Calculated properties

Q: What does rev-vdW-DF2 give for a neutral Sb vacancy (site 2 of 3) in BiSb3Se3Te3 (Cm) (30-atom cell, chemical potentials of the pure elements)?
A: The formation energy is 2.18 eV.

Q: What does DFT-r2SCAN give for a neutral Ni vacancy (next to 5 Co, 3 Ge, 3 Ni and 2 Si) in Co2Ni2SiGe (Pm) (24-atom cell, chemical potentials of the pure elements) (remark: doubtful: it includes the strain energy of another functional's geometry)?
A: The formation energy is 1.28 eV.

Task: estimate the DFT-r2SCAN result for a neutral Nb vacancy in NbW3 (P4/mmm) (32-atom cell, Nb-rich).
Answer: formation energy 4.98 eV

Task: estimate the DFT-PBE result for a neutral O vacancy in La2O3 (lanthanum oxide) (P6/mmm) (30-atom simulation cell, O-rich chemical potentials).
Answer: formation energy 5.82 eV

Q: What does DFT (LDA) give for a neutral Se vacancy in TiSSe (P-3m1) (24-atom cell, chemical potentials of the pure elements) (remark: doubtful: it includes the strain energy of another functional's geometry)?
A: The formation energy is 2.96 eV.

Task: estimate the PET-MAD-S 1.6 (machine-learned potential) result for the neutral Cs self-interstitial in cubic Cs2AgSbCl6 (30-atom cell, chemical potentials of the pure elements).
Answer: formation energy -0.22 eV

Task: estimate the DFT-PBE result for a neutral Y-on-Lu antisite defect in Lu2YN3 (lutetium yttrium nitride) (Immm) (30-atom cell, chemical potentials of the pure elements) (remark: doubtful).
Answer: formation energy 0.14 eV

Q: What does PBE+D4 give for a neutral S-on-Se antisite in Cd4SSeTe2 (R3m) (32-atom cell, from the pure elements)?
A: The formation energy is -0.22 eV.

Q: What does DFT-PBEsol give for a neutral Ge vacancy (site 1 of 2) in Ge2SiN4 (Cc) (28-atom cell, chemical potentials of the pure elements) (remark: doubtful: it includes the strain energy of another functional's geometry)?
A: The formation energy is 8.52 eV.

Q: What does MACE-MPA-0 (machine-learned potential) give for a neutral Sc vacancy in ScAlN2 (R-3m) (28-atom cell, from the pure elements)?
A: The formation energy is 6.66 eV.

Task: estimate the DFT-r2SCAN result for a neutral O vacancy (site 2 of 3) in orthorhombic tridymite (SiO2) (C2221) (36-atom simulation cell, Si-rich chemical potentials) (remark: doubtful: it includes the strain energy of another functional's geometry).
Answer: formation energy 0.79 eV

Q: What does rev-vdW-DF2 give for a neutral Se vacancy in Ga4TeSeS2 (P3m1) (32-atom cell, chemical potentials of the pure elements) (remark: doubtful: it includes the strain energy of another functional's geometry)?
A: The formation energy is 2.77 eV.

Task: estimate the SevenNet-0+D3(BJ) (machine-learned potential) result for a neutral P vacancy (next to 1 Al, 1 Ga and 2 In) in In2AlGaP3As (Amm2) (32-atom cell, from the pure elements).
Answer: formation energy 2.31 eV

Q: What does DFT-PBEsol give for a neutral Al vacancy in Cu2InAlSe4 (P-3m1) (32-atom cell, from the pure elements) (remark: doubtful: it includes the strain energy of another functional's geometry)?
A: The formation energy is 3.25 eV.

Q: What does PBE+D3(BJ) give for a neutral As-on-Ga antisite defect (site 4 of 5) in Ga5PAs4 (Cm) (30-atom cell, chemical potentials of the pure elements) (remark: doubtful: it includes the strain energy of another functional's geometry)?
A: The formation energy is 2.04 eV.

Q: What does DFT-PBEsol give for a neutral C vacancy (site 3 of 3) in SnSi5C6 (P31m) (36-atom cell, from the pure elements)?
A: The formation energy is 3.28 eV.

Q: What does LAK give for a neutral As-on-Al antisite in rock-salt AlAs (Fm-3m) (54-atom cell, Al-rich) (remark: doubtful)?
A: The formation energy is 1.23 eV.

Task: estimate the DFT-PBE result for a neutral Cs vacancy in cubic CsO4Cl (24-atom cell, chemical potentials of the pure elements).
Answer: formation energy 5.79 eV

Q: What does rev-vdW-DF2 give for a neutral Mo vacancy in MoSi3C4 (P3m1) (32-atom cell, chemical potentials of the pure elements) (remark: doubtful: it includes the strain energy of another functional's geometry)?
A: The formation energy is 2.65 eV.

Q: What does DFT-PBEsol give for a neutral N vacancy (site 2 of 2) in Al8C3N4 (R-3m) (45-atom cell, chemical potentials of the pure elements)?
A: The formation energy is 4.31 eV.

Task: estimate the DFT-PBE result for a neutral Zr vacancy in monoclinic ZrO2 (24-atom simulation cell, O-rich chemical potentials) (remark: doubtful: it includes the strain energy of another functional's geometry).
Answer: formation energy 5.90 eV

Q: What does PBEsol+D3(BJ) give for a neutral In-on-Al antisite (site 2 of 2) in InGaAl2O6 (R3) (40-atom cell, from the pure elements) (remark: doubtful: it includes the strain energy of another functional's geometry)?
A: The formation energy is 4.06 eV.

Q: What does DFT (LDA) give for a neutral Se vacancy in WVS3Se (P3m1) (24-atom cell, chemical potentials of the pure elements) (remark: doubtful: it includes the strain energy of another functional's geometry)?
A: The formation energy is 2.90 eV.

Task: estimate the DFT-r2SCAN result for a neutral Cs vacancy in Cs2PdI6 (Fm-3m) (36-atom cell, from the pure elements) (remark: doubtful: it includes the strain energy of another functional's geometry).
Answer: formation energy 4.45 eV